| Crystal | Symmetry | Case | Theory | Remark | Result | experiment |
|---|---|---|---|---|---|---|
| YHCl2 | P63/mmc | +1% uniaxial strain along [1-100], other dimensions held | rVV10 | - | reciprocal of the direction-averaged inverse hole effective mass 1.586 m₀; E(ε) − E(0) 0.667 meV per atom; uniaxial stress (tension positive) 1.073 GPa | - |
| RbY2TlSe4 | P-6m2 | +2% biaxial strain in the (11-20) plane | LAK | - | reciprocal of the direction-averaged inverse hole effective mass 0.726 m₀ | - |
| CsNaBr2 | P4/nmm | - | r²SCAN | doubtful | reciprocal of the direction-averaged inverse hole effective mass 1.349 m₀ | - |
| rhombohedral GaTlF$_{6}$ | R$\bar{3}$, rhombohedral | ε$_{biax}$ = +3% in the (0001) plane, all other strains zero | GLLB-SC | doubtful | reciprocal of the direction-averaged inverse hole effective mass 2.230 m₀ | - |
| trigonal PbSrH$_{2}$O$_{2}$ClBr | P3m1, trigonal | [11$\bar{2}$0] axis strained uniaxially by -0.8% | PBEsol | - | reciprocal of the direction-averaged inverse hole effective mass 1.821 m₀; E(ε) − E(0) 0.202 meV per atom; uniaxial stress (tension positive) -0.337 GPa | - |
| rhombohedral MgCaC$_{2}$N$_{4}$ | R$\bar{3}$m, rhombohedral | - | WC | - | reciprocal of the direction-averaged inverse hole effective mass 1.100 m₀ | - |
| rhombohedral TaBiBa$_{2}$O$_{6}$ | R$\bar{3}$, rhombohedral | - | r²SCAN | doubtful | reciprocal of the direction-averaged inverse hole effective mass 0.403 m₀ | - |
| monoclinic C$_{6}$H$_{2}$Cl$_{2}$O$_{4}$ | P2$_{1}$/c, monoclinic | at 3 gigapascals | rVV10 | - | reciprocal of the direction-averaged inverse hole effective mass 2.293 m₀ | - |
| tetragonal GaYO$_{3}$ | P4mm, tetragonal | with the lattice vectors of BiGaO$_{3}$ | r²SCAN+D3(BJ) | doubtful | reciprocal of the direction-averaged inverse hole effective mass 1.003 m₀ | - |
| fcc Ar | - | at 3 gigapascals | vdW-DF3-opt1 | doubtful | reciprocal of the direction-averaged inverse hole effective mass 1.551 m₀ | - |
| perovskite MnTlF$_{3}$ | - | - | r²SCAN | doubtful | reciprocal of the direction-averaged inverse hole effective mass 3.761 m₀ | - |
| NaC9H7O7 | P-1 | - | r²SCAN+D3(BJ) | doubtful | reciprocal of the direction-averaged inverse hole effective mass 2.442 m₀ | - |
| SiSe2 | P-3m1 | +2.25% biaxial strain in the (0001) plane, other dimensions held | r²SCAN+rVV10 | doubtful | reciprocal of the direction-averaged inverse hole effective mass 1.004 m₀ | - |
| monoclinic Se | C2/c, monoclinic | at 8 gigapascals | r²SCAN+D3(BJ) | - | reciprocal of the direction-averaged inverse hole effective mass 0.225 m₀ | Se (trigonal, P3121) at ambient pressure: hole mass 1.4 m_e (density-of-states) |
| hexagonal MgCN$_{2}$ | P6$_{3}$/mmc, hexagonal | - | TASK | - | reciprocal of the direction-averaged inverse hole effective mass 1.297 m₀ | - |
| rhombohedral Zn$_{2}$CdMgS$_{4}$ | R3m, rhombohedral | ε$_{biax}$ = +1.5% in the (0001) plane, all other strains zero | LDA | - | reciprocal of the direction-averaged inverse hole effective mass 0.482 m₀ | - |